First-principles data

tetradymite-type Sb2SeTe2 (R-3m) (+1.6% biaxial strain in the (0001) plane, other dimensions held) was studied in PET-OMAD-S+D3(BJ) (machine-learned potential), where its lowest Γ-point phonon frequency excluding acoustic modes (imaginary reported as negative) equals 50.21 cm⁻¹.
Within GFN1-xTB (tight binding), trigonal ordered Ge0.875Sn0.125 (#156) ((0001)-plane biaxial strain: -3%) is found to have a lowest Γ-point phonon frequency excluding acoustic modes (imaginary reported as negative) of 26.59 cm⁻¹.
Within PET-MAD-S 1.6 (machine-learned potential), merenskyite (PdTe2) (at 8 gigapascals) is found to have a lowest Γ-point phonon frequency excluding acoustic modes (imaginary reported as negative) of 84.53 cm⁻¹.
Within PET-OMat-S (machine-learned potential), monoclinic PbSi3C2Ge2 (#6) is found to have a lowest Γ-point phonon frequency excluding acoustic modes (imaginary reported as negative) of 32.39 cm⁻¹.
hexagonal AlN (#194) was studied in DFT-LDA, where its lowest Γ-point phonon frequency excluding acoustic modes (imaginary reported as negative) equals -50.26 cm⁻¹.
orthorhombic BN (#42) (+1% uniaxial deformation along [010]) was studied in rev-vdW-DF2, where its lowest Γ-point phonon frequency excluding acoustic modes (imaginary reported as negative) equals 746.4 cm⁻¹.
Within MACE-MPA-0 (machine-learned potential), CoCu (R-3m) is found to have a lowest Γ-point phonon frequency excluding acoustic modes (imaginary reported as negative) of 119.5 cm⁻¹.
BaSrNb2O6 (P4/mmm) was studied in DFT (PBE), where its lowest Γ-point phonon frequency excluding acoustic modes (imaginary reported as negative) equals 67.21 cm⁻¹.
Within DFT (PBEsol), WMoN2 (Pmm2) is found to have a lowest Γ-point phonon frequency excluding acoustic modes (imaginary reported as negative) of 108.8 cm⁻¹.
orthorhombic ordered Na0.5Li0.5Si (#44) was studied in MACE-MPA-0 (machine-learned potential) (remark: doubtful: it relaxed to a cell whose proportions differ from the given one's by over 8%), where its lowest Γ-point phonon frequency excluding acoustic modes (imaginary reported as negative) equals 81.10 cm⁻¹.
tetragonal Al2NP (#115) was studied in PET-OMAD-S (machine-learned potential), where its lowest Γ-point phonon frequency excluding acoustic modes (imaginary reported as negative) equals 211.9 cm⁻¹.
tetragonal Ag3LiCl2Br2 (#99) was studied in DFT (PBE), where its lowest Γ-point phonon frequency excluding acoustic modes (imaginary reported as negative) equals -137.3 cm⁻¹ and its mean electronic dielectric constant ε∞ equals 4.833.
hexagonal BP (#187) ((0001)-plane biaxial strain: -1%) was studied in DFT-LDA, where its lowest Γ-point phonon frequency excluding acoustic modes (imaginary reported as negative) equals 41.02 cm⁻¹.
monoclinic NiIr7 (#12) was studied in GFN1-xTB (tight binding), where its lowest Γ-point phonon frequency excluding acoustic modes (imaginary reported as negative) equals 59.39 cm⁻¹.
Within DFT (PBE), trigonal Cd3S2Te (#164) is found to have a lowest Γ-point phonon frequency excluding acoustic modes (imaginary reported as negative) of 47.26 cm⁻¹.
Within SevenNet-0 (machine-learned potential), tetragonal Au2BaPAs (#107) is found to have a lowest Γ-point phonon frequency excluding acoustic modes (imaginary reported as negative) of -27.53 cm⁻¹.
Within DFT (PBEsol), tetragonal ZnCa2O2Cl2 (#139) (at 5 gigapascals) is found to have a lowest Γ-point phonon frequency excluding acoustic modes (imaginary reported as negative) of 112.6 cm⁻¹.
Within PET-MAD-S 1.6 (machine-learned potential), monoclinic La5N4As (#12) is found to have a lowest Γ-point phonon frequency excluding acoustic modes (imaginary reported as negative) of 24.39 cm⁻¹.
Within DFT (PBEsol), anatase-type ZrO2 is found to have a lowest Γ-point phonon frequency excluding acoustic modes (imaginary reported as negative) of 128.2 cm⁻¹, a mean electronic dielectric constant ε∞ of 4.476, an orientationally averaged refractive index in the long-wavelength limit of 2.116 and a birefringence Δn (ne − no) of -0.048. In the lab, ZrO2 (phase not stated) shows an electronic permittivity of 4.8 (refractive index squared), a refractive index of 2.19 (average index) and a size of the birefringence of 0.07.
hexagonal AlHf4C3 (#194) was studied in PET-OMAD-S (machine-learned potential), where its lowest Γ-point phonon frequency excluding acoustic modes (imaginary reported as negative) equals 33.40 cm⁻¹.
cubic perovskite CdCsF3 was studied in PET-OMat-S (machine-learned potential), where its lowest Γ-point phonon frequency excluding acoustic modes (imaginary reported as negative) equals 75.09 cm⁻¹.
trigonal ordered Hg0.5Cd0.5Se (#156) (lattice fixed to that of HgZnSe2) was studied in PBE+D3, where its lowest Γ-point phonon frequency excluding acoustic modes (imaginary reported as negative) equals -26.16 cm⁻¹.
Within SevenNet-0 (machine-learned potential), tetragonal NbZrHf2O8 (#111) is found to have a lowest Γ-point phonon frequency excluding acoustic modes (imaginary reported as negative) of 42.83 cm⁻¹.
orthorhombic NiNa2O2 (#71) (uniaxially strained by +3% along [100], zero transverse strain) was studied in DFT-LDA, where its lowest Γ-point phonon frequency excluding acoustic modes (imaginary reported as negative) equals 143.8 cm⁻¹.
Within PET-MAD-S 1.6 (machine-learned potential), rhombohedral Hg5Cd2S7 (#160) is found to have a lowest Γ-point phonon frequency excluding acoustic modes (imaginary reported as negative) of 14.07 cm⁻¹.
Within PET-OMat-S+D3(BJ) (machine-learned potential), trigonal GaIn2As3 (#156) ((0001)-plane biaxial strain: +4.5%) is found to have a lowest Γ-point phonon frequency excluding acoustic modes (imaginary reported as negative) of 38.08 cm⁻¹.
Within PET-OMat-S (machine-learned potential), rhombohedral Sb is found to have a lowest Γ-point phonon frequency excluding acoustic modes (imaginary reported as negative) of 115.8 cm⁻¹.
zinc-blende AlP (-4.5% uniaxial deformation along [110]) was studied in RPBE, where its lowest Γ-point phonon frequency excluding acoustic modes (imaginary reported as negative) equals 424.4 cm⁻¹, its mean electronic dielectric constant ε∞ equals 8.036 and its orientationally averaged refractive index in the long-wavelength limit equals 2.835. In the lab, unstrained AlP (zincblende, F-43m) shows an electronic permittivity of 7.6 (300 K) and a refractive index of 3 (at 500 nm).
NbP (I41md) (-0.8% biaxial strain in the (001) plane) was studied in DFT (PBE), where its lowest Γ-point phonon frequency excluding acoustic modes (imaginary reported as negative) equals 180.1 cm⁻¹.
Within DFT-LDA, cubic InTi3N4 (#221) is found to have a lowest Γ-point phonon frequency excluding acoustic modes (imaginary reported as negative) of 138.9 cm⁻¹.
Within DFT (r2SCAN), cubic CaB6 (#221) is found to have a lowest Γ-point phonon frequency excluding acoustic modes (imaginary reported as negative) of 139.2 cm⁻¹.
AsSbSe3 (Pnma) was studied in PET-OMat-S+D3(BJ) (machine-learned potential), where its lowest Γ-point phonon frequency excluding acoustic modes (imaginary reported as negative) equals 13.99 cm⁻¹.